First-principles data

C2ScV [P63/mmc, no. 194] by r2SCAN → Bader partial charge averaged over Sc sites 1.66 e, Bader partial charge averaged over V sites 1.34 e, Bader partial charge averaged over C sites -1.50 e